HSE06 hybrid DFT predicts that CaScTa2O3N3 in R3 has a volume of 12.0 Å³/atom. linear response in r2SCAN predicts that Al2Ti5N8H2 in P-3m1 (spin-orbit: if heavy) has an electron-phonon coupling λ of 0.92. DFT (PBEsol) predicts that rock-salt YO has a density of 6.47 g/cm³, an energy above competing phases of 103 meV/atom and a states at Fermi level of 0.39 per eV per atom. r2SCAN meta-GGA gives LiY2S3 in C2/m a width of the clear window above the lowest plasmon of 0.00 eV, a width of the hyperbolic range of photon energy of 0.00 eV, a chroma C* of 18, a lightness L* of 30, a redness a* of 2 and a yellowness b* of -18. r2SCAN+U+rVV10 predicts that delafossite CuGaO2 has a shear modulus of 63 GPa and a Young's modulus of 168 GPa. r2SCAN meta-GGA gives Be2SiO4 in I-42d (temperature: 300, grain: 20) a lattice thermal conductivity along c at 300 K by the Boltzmann equation in r2SCAN of 84.32 W/(m K). HSE06 hybrid DFT predicts that Li2Cd(CN2)2 in P-3m1 has a calculated least direct gap of 4.39 eV, a density of 3.21 g/cm³ and an energy above competing phases of 55 meV/atom. r2SCAN+rVV10 predicts that CaCd3O4 in Pm-3m has an energy of formation of -1.81 eV/atom. r2SCAN+U gives NiPd3O4 in Pnnm a largest atomic moment of 1.59 μB, a magnetisation of 0.00 T and a lead of parallel spins over the best other order of -6 meV per magnetic atom. HSE06 hybrid DFT predicts that AgInMo2O8 in P2/c has a calculated band gap of 3.33 eV. Measurements on AgInMo2O8 (phase not stated) find an optical gap of 2.25 eV (powder, nanostructure, hydrothermal nanosheets, UV-vis diffuse reflectance). r2SCAN+rVV10 predicts that a (0001)-oriented KCu3Se2 surface in P-3m1 has an ionization energy of 3.32 eV. r2SCAN+rVV10 gives Ge3SiS8 in P21/m a highest vibration at Γ, with the longitudinal shift of 549 cm⁻¹ and a largest principal static permittivity of 7.3. HSE06 hybrid DFT gives ScBO3 in P21/c a calculated band gap of 6.33 eV. r2SCAN meta-GGA predicts that a (100)-oriented LaYNb2O2N4 surface in Pmc21 has a surface energy of 1.48 J/m2. Boltzmann equation in PBEsol predicts that BaCaMgWN4 in P21/c (temperature: 300) has a mean lattice thermal conductivity at 300 K by the Boltzmann equation in PBEsol of 3.09 W/(m K), a lattice thermal conductivity in its worst direction at 300 K by the Boltzmann equation in PBEsol of 1.99 W/(m K), a ratio of the best direction's lattice thermal conductivity to the worst's at 300 K by the Boltzmann equation in PBEsol of 2.03, a mean width of the phonons, as a share of their frequency, at 300 K by the Boltzmann equation in PBEsol of 2.37 % and a share of the lattice thermal conductivity that is tunnelling between modes at 300 K by the Boltzmann equation in PBEsol of 12.16 %. r2SCAN meta-GGA predicts that LiCu2Zn2Al7 in P4/mmm has a density of 4.26 g/cm³, an energy above competing phases of 79 meV/atom, a cohesive energy of 3.20 eV/atom and a states at Fermi level of 0.32 per eV per atom. r2SCAN meta-GGA predicts that MgBe7O8 in P3m1 has a volume of 7.3 Å³/atom. HSEsol predicts that InAlP2 in Pna21 has a calculated least direct gap of 2.44 eV, a calculated band gap with spin-orbit coupling of 2.42 eV, a density of 3.77 g/cm³ and an energy above competing phases of 2 meV/atom. In the lab, Al0.5In0.5P (alloy, F-43m) shows a smallest direct gap of 2.61 eV (film, 6e+17 carriers per cm³, p-type cladding layer in laser structure, photoreflectance). r2SCAN meta-GGA gives Y3TaO7 in C2221 a share of the positive part of the expansion at 300 K that modes with a negative Grüneisen parameter cancel, by r2SCAN of 28 % and a mean linear thermal expansion at 300 K in the full quasi-harmonic approximation by r2SCAN of 4.2 10⁻⁶/K. r2SCAN+U predicts that Rb3NiO3 in P21/c has a shear modulus of 14 GPa and a Young's modulus of 37 GPa. r2SCAN meta-GGA predicts that LiNd2Te8Se2 in P-4m2 has a plasma frequency along a of 8.62 eV, a plasma frequency along b of 8.62 eV, a plasma frequency along c of 0.39 eV and a mean plasma frequency within the layers in r2SCAN of 8.62 eV. HSEsol predicts that AuGaS2 in Ibam has a static permittivity of 7.7. r2SCAN meta-GGA gives a (210)-oriented La3Lu5Pd4 surface in Pm a surface energy of 1.05 J/m2. r2SCAN meta-GGA predicts that CaTiO3 in R3c has an energy of formation of -3.45 eV/atom. Experimentally, CaTiO3 (Pnma) has a formation enthalpy of -1660.6 kJ/mol (298 K).